Simulation summary

Within DFT-r2SCAN, FeRh2S4 in P-1 (+2% uniaxial strain along [001]) is found to have a largest atomic spin magnetic moment of 3.314 Bohr magnetons, an elastic strain energy of 2.805 meV atom⁻¹ and a stress along the uniaxial loading direction (positive for tension) of 2.738 GPa.